Formula, Case, Method, Remark, Harmonic band position averaged over modes with intensities as weights [cm-1]
"hydroxylated α-cristobalite SiO₂(101) (single silanols, 4.9 OH/nm²)", "band of the skeletal bend at CH bonded to two C and Hf (mixed with the bend of CH bonded to two C and Hf; skeletal bend at Hf bonded to 10 C, Cl and O; the higher in wavenumber of 2 such; 4 modes per cell) at the reacting site after the step O-H* + HfCp2Cl2 → O-Hf(C5H5)2Cl* + HCl, slab model with a cell area of 1.6 nm²", rev-vdW-DF2, such values missed their lab check in r2SCAN+rVV10; the product may have lower forms, 834